Simulation summary

r²SCAN predicts that a 2D form of MoWS4 has a CBM depth below vacuum of 4.27 eV.

HSE gives a 2D form of InS (in the unit cell of InSe) a CBM depth below vacuum of 3.47 eV.

GGA-PBE predicts that a sheet of WS2 (-0.75% biaxial strain in its plane) has a CBM depth below vacuum of 3.75 eV.

HSE gives a sheet of GeSb2SeTe3 (-0.5% uniaxial strain along a shortest lattice vector) (remark: doubtful) a CBM depth below vacuum of 4.62 eV.

revPBE predicts that a 2D form of BiSnSbTe4 has a CBM depth below vacuum of 4.23 eV.

GGA-PBEsol predicts that a 2D form of In4TeSe2S (remark: doubtful) has a CBM depth below vacuum of 4.24 eV.

PW91 gives a sheet of Hf6S10TeSe (remark: doubtful) a CBM depth below vacuum of 5.12 eV.

DFT-LDA gives a sheet of GaBCO (on the lattice of AlBCO) (remark: doubtful) a CBM depth below vacuum of 5.31 eV.